| compound | space group | functional | result |
|---|---|---|---|
| Y6Si5 | Ibam | DFT (r2SCAN) | absorptive part of the interband relative permittivity at 0.5 eV 29; absorptive part of the interband relative permittivity at 0.75 eV 27; absorptive part of the interband relative permittivity at 1 eV 24; absorptive part of the interband relative permittivity at 1.25 eV 19; absorptive part of the interband relative permittivity at 1.5 eV 19; absorptive part of the interband relative permittivity at 2 eV 18 |
| NiCu3 | P2/m | DFT (r2SCAN) | absorptive part of the interband relative permittivity at 0.5 eV 42; absorptive part of the interband relative permittivity at 0.75 eV 35; absorptive part of the interband relative permittivity at 1 eV 33; absorptive part of the interband relative permittivity at 1.25 eV 27; absorptive part of the interband relative permittivity at 1.5 eV 23; absorptive part of the interband relative permittivity at 2 eV 16 |
| NbNi2Ir | Pmmn | DFT (r2SCAN) | absorptive part of the interband relative permittivity at 3 eV 27; absorptive part of the interband relative permittivity at 5 eV 9.3 |
| Sc3Ir5Si2 | P4/mbm | DFT (r2SCAN) | absorptive part of the interband relative permittivity at 3 eV 16; absorptive part of the interband relative permittivity at 5 eV 13 |